DFT results

Crystal  Method  Remark  Result
amorphous 59.1HfO2-23.8SiO2-13.5TiO2-3.6Al2O3 (mol%)  r2SCAN+rVV10  a learned potential made the glass  ρ 6.585 g cm⁻³; Young's modulus (Y) 106.912 GPa; average cation coordination number 5.458; mean bond length ⟨d⟩ 1.978 angstrom; per-atom formation energy -3.429 eV per atom
amorphous 48.1MgO-19.6Al2O3-25.3SiO2-7Na2O (mol%)  r2SCAN+rVV10  a learned potential made the glass  harmonic vibrational heat capacity per unit mass at 500 K 1.04 J g⁻¹ K⁻¹; harmonic vibrational heat capacity per unit mass at 600 K 1.09 J g⁻¹ K⁻¹